Formula, Symmetry, Theory, Remark, Result
Fe2MnV3, P4/mmm, DFT-r2SCAN, -, magnetisation μ0M 0.28 T; spin polarisation P(EF) 54 %
CsP2S5ScSe2, C2, DFT-HSE06, -, calculated direct band gap 2.65 eV; calculated Eg (with SOC) 2.64 eV
TiZn5Zr2, I4/mmm, DFT-r2SCAN, -, bare plasma frequency ωpl 3.11 eV; root mean square (RMS) electron velocity on the Fermi surface 4.16 ×10⁵ m/s; interconnect figure of merit ρλ 21.9 ×10⁻¹⁶ Ω m²; lowest plasma frequency ωp 1.77 eV; largest principal plasma frequency 3.59 eV; product of bulk resistivity and mean free path (ρ0λ) along the optimal axis 16.5 ×10⁻¹⁶ Ω m²
Hf4InAl, C2/m, DFT-r2SCAN, -, bulk modulus B 112 GPa
Ge2HgI4, R-3m, r²SCAN+rVV10 shifted to the HSE06 gap, -, calculated absorption onset relative to the band gap 0.20 eV; threshold energy for direct absorption of 10 per micrometer 2.92 eV; 589 nm absorption coefficient due to k-conserving transitions 0.00 per μm; ideal solar cell efficiency for a 0.5 μm thick absorber with direct absorption only 10.6 %
Ca2ClF2I, P4mm, r²SCAN+rVV10 shifted to the HSE06 gap, -, refractive index extrapolated to infinite wavelength 1.84; high-frequency relative permittivity 3.37; RI at 589 nm 1.87; static electronic birefringence 0.051; birefringence value (Δn) at λ = 589 nm 0.056; V-number 35
Al4Ir5Ti, P4/mmm, DFT-r2SCAN, -, rigidity modulus 129 GPa; Young's modulus E 331 GPa; transverse contraction ratio 0.28; theoretical density 13.5 g cm⁻³; bulk modulus 250 GPa; universal anisotropy index A^U 0.11
CrO6Sr2V, Fm-3m, DFT-HSE06, -, calculated direct band gap 2.14 eV
AlGe3La2Rh4, P-4m2, DFT-r2SCAN, -, stiffness coefficient c11 174 GPa; stiffness coefficient c12 119 GPa; stiffness coefficient c13 118 GPa; stiffness coefficient c33 175 GPa; stiffness coefficient c44 51.0 GPa; stiffness coefficient c66 33.7 GPa
InIrRuSc, Pmmm, DFT-r2SCAN, -, EFG tensor eigenvalue Vzz for Sc 0.43 ×10²¹ V/m²; Sc quadrupolar asymmetry parameter ηQ 0.44; abs(CQ) for Sc 2.27 MHz; highest Sc NQR frequency 0.477 MHz; EFG tensor eigenvalue Vzz for Ru 3.68 ×10²¹ V/m²; Ru quadrupolar asymmetry parameter ηQ 0.48
AsGeNSr2, P2_1/m, DFT-r2SCAN, -, number of electrons in occupied 4p states per As atom 4.2; centre of gravity of the occupied As 4p states with respect to the top of the valence band -2.61 eV; number of electrons in occupied 2p states per N atom 4.6; centre of gravity of the occupied N 2p states with respect to the top of the valence band -2.99 eV
GeMgNb, P4/nmm, DFT-r2SCAN, -, E_form -0.4 eV per atom
DyPdPb, P-62m, DFT-r2SCAN, -, absorptive part of the interband relative permittivity at 0.5 eV 19; absorptive part of the interband relative permittivity at 0.75 eV 24; absorptive part of the interband relative permittivity at 1 eV 45; absorptive part of the interband relative permittivity at 1.25 eV 30; absorptive part of the interband relative permittivity at 1.5 eV 24; absorptive part of the interband relative permittivity at 2 eV 21
CuIn4Ni, I4/mcm, DFT-r2SCAN, -, Ni-3d N(EF) per eV per Ni atom 0.42; Cu-3d N(EF) per eV per Cu atom 0.085; In-5s N(EF) per eV per In atom 0.091; In-5p N(EF) per eV per In atom 0.29
MnPt12Zn3, P4/mmm, DFT-r2SCAN, -, magnetic moment at the Mn site 4.02 μ_B
Ge2NiSr2, C2/m, DFT-r2SCAN, -, color coordinate L* 71; a* (CIELAB colour) 4; b* (CIELAB color) 6; C* 7
B2Nb2Ru5Sb, P4/mbm, DFT-r2SCAN, -, ε′(633 nm) 19; imaginary dielectric function ε2(633 nm) 28
Fr2MnSe2, Ibam, r²SCAN+rVV10, -, nearest-neighbour Mn–Se distance 2.55 Å; nearest-neighbour Fr–Se distance 3.64 Å
KBiSn2F8, P2/m, r²SCAN+rVV10, -, average Bader volume of K 18.4 Å³; average Bader volume of Bi 16.6 Å³; average Bader volume of Sn 20.8 Å³; average Bader volume of F 14.6 Å³
CoNa2O8RaV2, P-3, r²SCAN+U, -, onset of opposite-spin states below the top of the valence band 0.53 eV; absolute difference between majority- and minority-spin CBM energies 0.43 eV
C8H18MnN16O6, P-1, r²SCAN+rVV10, -, stiffness coefficient c45 -0.5 GPa; stiffness coefficient c46 0.5 GPa; stiffness coefficient c56 -0.2 GPa
BaPd12B6, R-3m, DFT-r2SCAN, -, D(EF) 0.34 per eV per atom
AsNiO4, I4_1md, DFT-HSE06, -, calculated band gap 1.4 eV
Y2Pd2Sn, P4/mbm, DFT-r2SCAN, -, Y-4d N(EF) per eV per Y atom 0.67; Pd-4d N(EF) per eV per Pd atom 0.12; Sn-5s N(EF) per eV per Sn atom 0.034; Sn-5p N(EF) per eV per Sn atom 0.39
P3Ru, P-1, DFT-r2SCAN, -, electron density-of-states effective mass 1.4 m₀; 300 K effective density of conduction-band states NC 4.3e+19 cm^-3; E_CB2 − E_CB1 0.36 eV; hole effective mass mh* 1.7 m₀; hole density-of-states effective mass 2.2 m₀; NV (300 K) 8.1e+19 cm^-3
CuGaTa4, I422, DFT-r2SCAN, -, bulk modulus B 210 GPa
Al2KO6P, C2/c, DFT-r2SCAN, -, V/N 13 Å3/atom
Ni2Sc3B2N3, I4/mmm, DFT-r2SCAN, -, abs(CQ) for B 1.52 MHz; highest B NQR frequency 0.761 MHz
NiVZn2, P4mm, DFT-r2SCAN, -, average partial charge on vanadium by Bader partitioning 0.77 e; average partial charge on nickel by Bader partitioning -0.57 e; average partial charge on zinc by Bader partitioning -0.10 e
Bi2FeO6Ti, P2_1/c, r²SCAN+U, -, calculated band gap 1.9 eV
MoNb3Ru, Cmcm, DFT-r2SCAN, "metallic, and in good metals electrons carry most of the heat", K/G 2.32; longitudinal sound velocity 6.12 km/s; transverse speed of sound 3.20 km/s; mean acoustic wave velocity 3.58 km/s; Debye characteristic temperature 419 K; minimal lattice thermal conductivity (k_min) 1.1 W/(m K)
WRuRhIr, Pmmm, DFT-r2SCAN, -, ρλ along the worst axis 11.6 ×10⁻¹⁶ Ω m²